Simulation summary

At the HSE06 level, K₂PdBi₂ (space group Cmcm, #63) shows a calculated energy gap of 0.7 eV.

At the r2SCAN+U level, BaNi₂(AsO₄)₂ (space group R3̄, #148) shows a calculated energy gap of 3.8 eV.

According to r2SCAN+rVV10, ThI₃F (space group C2/m, #12) has a calculated energy gap of 2.5 eV.

According to HSE06, PbCdInF₇ (space group Cm, #8) has a calculated energy gap of 5.8 eV.

According to GGA-PBE, Ag₂MnO₃ (space group C2/m, #12) has a calculated energy gap of 0.5 eV.

At the r2SCAN+rVV10 level, MgNiO₂ (space group P4/mmm, #123) shows a calculated energy gap of 2.5 eV.

According to r²SCAN, K2WTcO6 (space group P4/mmm) has a calculated energy gap of 1.2 eV.

At the HSE06 level, RaNiI6 (space group R-3m) shows a calculated energy gap of 0.0 eV.

At the r²SCAN level, potassium hexaiodotechnetate (space group Fm3̄m, #225) shows a calculated energy gap of 1.0 eV.

According to r2SCANh, chromium difluoride (space group Pbca, #61) has a calculated energy gap of 3.1 eV.

According to HSE06, barium pyrocarbonate (space group P2/c, #13) has a calculated energy gap of 6.6 eV.

At the r²SCAN level, CsCaCu₃F₁₂ (space group R3̄m, #166) shows a calculated energy gap of 0.9 eV.

At the HSEsol level, KSn₂Br₅ (space group I4/mcm, #140) shows a calculated energy gap of 2.9 eV.

At the HSE06 level, Bi3O4Br2 (space group Cmmm) shows a calculated energy gap of 0.8 eV.

At the r²SCAN level, CaPtGe (space group P2₁3, #198) shows a calculated energy gap of 0.0 eV.

At the r²SCAN level, Na3Al4Si2 (space group Imm2) (no spin) shows a calculated energy gap of 0.0 eV.

According to HSE06, zinc dichloride (space group R3̄m, #166) has a calculated energy gap of 5.8 eV.

At the r2SCANh level, Li₃AlGeO₅ (space group Pna2₁, #33) shows a calculated energy gap of 5.9 eV.

According to G0W0 with spin-orbit coupling, CsLiTe (space group P4/nmm, #129) has a calculated energy gap of 3.6 eV.

At the HSE06 level, NaLi₂VO₄ (space group I4̄2m, #121) shows a calculated energy gap of 5.4 eV.

According to HSE06, infinite-layer CaCuO₂ has a calculated energy gap of 2.4 eV. Experiment gives it a band gap of 1.5 eV.

At the HSE06 level, TlHgF₃ (space group R3m, #160) shows a calculated energy gap of 3.9 eV.

At the G0W0 with spin-orbit coupling level, rubidium hexafluorotantalate(V) (space group R3̄m, #166) shows a calculated energy gap of 11.0 eV.

At the HSE06 level, (H₂S)(Br₂) (space group Imm2, #44) shows a calculated energy gap of 2.0 eV.

According to r2SCAN+U, Fe₂Mo₂O₅F₃ (space group Amm2, #38) has a calculated energy gap of 0.8 eV.

At the r²SCAN level, Tl₂AlF₄ (space group I4/mmm, #139) shows a calculated energy gap of 0.0 eV.

According to GGA-PBE, sodium lutetium sulfide (space group R3̄m, #166) has a calculated energy gap of 2.3 eV.

At the r²SCAN level, Os₃As₂P₄ (space group Pmn2₁, #31) shows a calculated energy gap of 0.9 eV.

According to r²SCAN, Eu₂Co₃RuP₄ (space group C222, #21) has a calculated energy gap of 0.0 eV.

According to HSE06, ThI₂Cl₂ (space group C2/m, #12) has a calculated energy gap of 3.7 eV.

According to HSE06, Li₄CuNBr₂ (space group Immm, #71) has a calculated energy gap of 2.4 eV.

At the GGA-PBE level, In₂TiBr₆ (space group Fm3̄m, #225) shows a calculated energy gap of 1.4 eV.